DFT (r2SCAN) predicts that Ta2Nb4C5 (space group C2/m) has an energy of formation of -0.72 eV/atom. HSE06+D3 gives gamma-germanium monotelluride an energy of formation of -0.07 eV/atom. When GeTe (R3m) is measured, the formation enthalpy is -32.64 kJ/mol (298 K).